DFT results

DD-RSH-CAM run on cadmium monosulfide (CdS) in R3m, #160, +0.75% biaxial strain parallel to (0001) finished: theoretical band gap = 2.6 eV [measured: unstrained CdS (P63mc): band gap = 2.5 eV (298 K)]
GGA-PBEsol run on YPd2Al in P63/mmc, #194 finished: min. optical phonon freq. at Γ (imag. as negative) = 75.97 1/cm
LDA+SOC run on BaNa2Mg in Fm-3m finished: mean atomic volume = 34 Å3/atom
MS-B86bl run on Cs2ZnCl3F2 in Amm2 finished: enthalpy of formation = -1.6 eV/atom
r²SCAN run on GeSiC in P3m1 finished: lattice parameter along the a axis = 3.346 Å, cell parameter along the c axis = 8.673 Å, ρ = 4.453 g/cc, mean distance to the closest neighbouring atom = 1.967 Å, shortest Ge–neighbor distance in the first coordination shell = 1.977 Å, longest Ge bond length in the first coordination shell = 2.041 Å
rev-vdW-DF2+U run on CuSiO3 in Pmma, -3% uniaxial strain along [010] (remark: not the ground state) finished: maximum spin magnetic moment on a single atom = 0.719 μB
GGA-PBEsol run on AuGaO2 in R-3m, #166, pressure: 10 GPa finished: mean atomic volume = 11 Å3/atom
HSE12s run on Ti6TaSiC4 in P-6m2, #187 finished: electronic density of states near the Fermi level (within about 0.4 eV) = 0.377 states/eV per atom
HSE12s run on Ti6Zn2As in P-62m, #189 finished: theoretical band gap = 0.0 eV
HSEsol run on LiTiZnGa in Pmmm, #47, lattice fixed to that of MgTiZnGa finished: theoretical band gap = 0.0 eV
SevenNet-0 (machine-learned potential) run on K3LuTa2O8 in P-3m1, #164 (remark: without LO-TO splitting) finished: highest optical phonon frequency at Γ = 891 1/cm
r²SCAN run on FrBrCl in C2/m, #12, pressure: 4 GPa finished: longest Cl bond length in the first coordination shell = 2.759 Å, volume strain ε_V = -20.22 %